Within DFT (PBEsol), MgYNO (space group Pmc2$_{1}$) (remark: doubtful) is found to have a hole effective mass m$_{h}$* harmonically averaged over directions of 0.503 m_e.
Na$_{2}$H$_{2}$ClF$_{3}$ (space group Pm) was studied in HLE17 (remark: doubtful), where its hole effective mass m$_{h}$* harmonically averaged over directions equals 2.332 m_e.
Within DFT (PBEsol), CaMg$_{2}$CdO$_{4}$ (space group Cmmm) (remark: doubtful) is found to have a hole effective mass m$_{h}$* harmonically averaged over directions of 0.882 m_e.
Al$_{7}$As$_{4}$Sb$_{3}$ (space group R3m) was studied in DFT (LDA), where its hole effective mass m$_{h}$* harmonically averaged over directions equals 0.246 m_e.
ZnSnF$_{6}$ (space group Fm$\bar{3}$m) was studied in DFT (r2SCAN) (remark: doubtful), where its hole effective mass m$_{h}$* harmonically averaged over directions equals 1.235 m_e.
Ba$_{2}$AlO$_{3}$Br (space group P4/nmm) was studied in DFT (PBEsol), where its hole effective mass m$_{h}$* harmonically averaged over directions equals 1.596 m_e, its G$_{VRH}$ equals 27.62 GPa, its isotropic Young's modulus in the Voigt–Reuss–Hill (VRH) scheme equals 66.29 GPa, its C$_{11}$ equals 112.5 GPa and its C$_{12}$ equals 69.32 GPa.
Within TASK, Rb$_{2}$NaLiSe$_{2}$ (space group P$\bar{4}$m2) is found to have a hole effective mass m$_{h}$* harmonically averaged over directions of 1.308 m_e.
Within TASK, MgGeTe$_{2}$ (space group R$\bar{3}$m) is found to have a hole effective mass m$_{h}$* harmonically averaged over directions of 0.976 m_e.
Within DFT (PBEsol), CsLaTe$_{2}$ (space group R3m) (remark: doubtful) is found to have a hole effective mass m$_{h}$* harmonically averaged over directions of 0.576 m_e.
Hf2TiRu3Fe3Si3 (space group Imm2) was studied in DFT (PBEsol) (remark: doubtful: the gap is so narrow that the bands may be inverted), where its hole effective mass m$_{h}$* harmonically averaged over directions equals 0.203 m_e.
Within r2SCAN+D3(BJ), ZnCdAl$_{2}$Cl$_{8}$ (space group P1) (remark: doubtful) is found to have a hole effective mass m$_{h}$* harmonically averaged over directions of 3.085 m_e.
K$_{4}$Br$_{2}$IClF$_{4}$ (space group Amm2) was studied in r2SCAN+SOC (remark: doubtful), where its hole effective mass m$_{h}$* harmonically averaged over directions equals 1.901 m_e.
BaSrAuP (space group F$\bar{4}$3m) was studied in DFT (PBEsol), where its hole effective mass m$_{h}$* harmonically averaged over directions equals 0.233 m_e, its G$_{VRH}$ equals 26.00 GPa, its isotropic Young's modulus in the Voigt–Reuss–Hill (VRH) scheme equals 65.87 GPa, its C$_{11}$ equals 94.63 GPa and its C$_{12}$ equals 23.30 GPa.
Within DFT (r2SCAN), Ba2Sr2As2O (space group I4/mmm) is found to have a hole effective mass m$_{h}$* harmonically averaged over directions of 0.321 m_e, a G$_{VRH}$ of 30.69 GPa, an isotropic Young's modulus in the Voigt–Reuss–Hill (VRH) scheme of 75.64 GPa, a C$_{11}$ of 100.2 GPa and a C$_{12}$ of 24.27 GPa.
Cd$_{3}$Zn$_{2}$Se$_{3}$STe (space group Cm) was studied in optB88-vdW (remark: doubtful: the gap is so narrow that the bands may be inverted), where its hole effective mass m$_{h}$* harmonically averaged over directions equals 0.534 m_e.
Cd$_{4}$HgSSe$_{4}$ (space group R3m) was studied in DFT (r2SCAN), where its hole effective mass m$_{h}$* harmonically averaged over directions equals 0.184 m_e.
Within DFT (r2SCAN), Sr$_{3}$CaN$_{2}$F$_{2}$ (space group R$\bar{3}$m) (remark: doubtful) is found to have a hole effective mass m$_{h}$* harmonically averaged over directions of 2.290 m_e.
Al7InO12 (space group Pm) was studied in DFT (PBEsol) (remark: doubtful), where its hole effective mass m$_{h}$* harmonically averaged over directions equals 3.243 m_e.
BaSbH (space group R3m) was studied in DFT (r2SCAN), where its hole effective mass m$_{h}$* harmonically averaged over directions equals 0.271 m_e.
YAl$_{2}$GaN$_{4}$ (space group Pm) was studied in r2SCAN+SOC, where its hole effective mass m$_{h}$* harmonically averaged over directions equals 2.312 m_e.
Cs5AgI4 (space group I4/mmm) was studied in DFT (r2SCAN), where its hole effective mass m$_{h}$* harmonically averaged over directions equals 1.018 m_e.
CsBiS$_{2}$ (space group R3m) was studied in PBEsol+D3(BJ), where its hole effective mass m$_{h}$* harmonically averaged over directions equals 1.235 m_e.
RhAsSe (space group Pca2$_{1}$) was studied in DFT (PBEsol) (remark: doubtful), where its hole effective mass m$_{h}$* harmonically averaged over directions equals 0.377 m_e.
Within DFT (r2SCAN), Pb$_{2}$SrS$_{3}$ (space group P$\bar{3}$m1) is found to have a hole effective mass m$_{h}$* harmonically averaged over directions of 0.307 m_e, a G$_{VRH}$ of 31.99 GPa, an isotropic Young's modulus in the Voigt–Reuss–Hill (VRH) scheme of 80.69 GPa, a C$_{11}$ of 95.76 GPa and a C$_{12}$ of 30.13 GPa.
Within DFT (r2SCAN), ordered Sn$_{0.5}$Si$_{0.5}$O$_{2}$ (space group P2/c) (remark: doubtful) is found to have a hole effective mass m$_{h}$* harmonically averaged over directions of 2.040 m_e.
Pb2CdSnSe4 (space group R3m) was studied in SCAN+rVV10, where its hole effective mass m$_{h}$* harmonically averaged over directions equals 0.246 m_e.
Within DFT (r2SCAN), ordered SrSe$_{0.8}$Te$_{0.2}$ (space group I4/m) is found to have a hole effective mass m$_{h}$* harmonically averaged over directions of 0.458 m_e.
Within DFT (PBEsol), Ba2In2O5 (space group P4/mmm) (remark: doubtful: the gap is so narrow that the bands may be inverted) is found to have a hole effective mass m$_{h}$* harmonically averaged over directions of 0.831 m_e.
Within rVV10, Au$_{2}$Al$_{2}$Se$_{3}$S (space group Pm) is found to have a hole effective mass m$_{h}$* harmonically averaged over directions of 0.340 m_e, a G$_{VRH}$ of 14.26 GPa, an isotropic Young's modulus in the Voigt–Reuss–Hill (VRH) scheme of 36.13 GPa, a highest phonon frequency at q = 0 for the cell used in the calculation of 438.2 cm⁻¹, an energy relative to the composition-weighted average of AuAlS$_{2}$ and AuAlSe$_{2}$ in their Pccm forms of 1.133 meV/atom and a ν$_{H}$ of 0.267.
K$_{2}$Li$_{4}$PSb (space group Pmm2) was studied in DFT (r2SCAN), where its hole effective mass m$_{h}$* harmonically averaged over directions equals 0.426 m_e.
LiFeI$_{4}$ (space group I$\bar{4}$) was studied in DFT (PBEsol) (remark: not the ground state), where its hole effective mass m$_{h}$* harmonically averaged over directions equals 0.772 m_e, its G$_{VRH}$ equals 3.56 GPa, its isotropic Young's modulus in the Voigt–Reuss–Hill (VRH) scheme equals 9.10 GPa, its C$_{11}$ equals 10.38 GPa, its C$_{12}$ equals 2.88 GPa and its C$_{13}$ equals 6.26 GPa.
La$_{2}$SnSe$_{4}$ (space group C2/m) was studied in r2SCAN+D3(BJ)-ATM, where its hole effective mass m$_{h}$* harmonically averaged over directions equals 0.825 m_e.